## (112̄0) rhombohedral BeGeAs₂ surface (space group R3m), 5.7 Å thick film
RPBE results
γ_surf: 0.68 J/m2

## (0001) dhcp Co surface (space group P6₃/mmc), 13.9 Å thick film
DFT-PBE results
remark: doubtful: it includes the strain energy of another functional's geometry
γ_surf: 2.08 J/m2
experiment: Co (Fm-3m): mean surface energy 2.282 J/m² (high temperature, near melting point)

## (0001) hexagonal K₃P surface (space group P6₃/mmc), 5.1 Å thick film
PW91 results
remark: doubtful: it includes the strain energy of another functional's geometry
γ_surf: 0.21 J/m2

## (112̄0) hexagonal LaLu surface (space group P6̄m2), 8.9 Å thick film
DFT-PBEsol results
γ_surf: 0.98 J/m2

## NbMoAs2 (space group Imm2), (100) surface, 5.0 Å film
PET-OMat-S (machine-learned potential) results
γ_surf: 1.39 J/m2

## TiWGa6 (space group C2/m), (010) surface, 3.8 Å film
PET-MAD-S 1.6 (machine-learned potential) results
γ_surf: 1.53 J/m2

## (101̄0) hexagonal CrNbGe surface (space group P6̄2m), 17.4 Å thick film
revPBE results
remark: doubtful: it includes the strain energy of another functional's geometry
γ_surf: 2.27 J/m2

## SnSiO4 (space group Pc), (010) surface, 5.3 Å film
DFT (r2SCAN) results
remark: doubtful: it includes the strain energy of another functional's geometry
γ_surf: 0.71 J/m2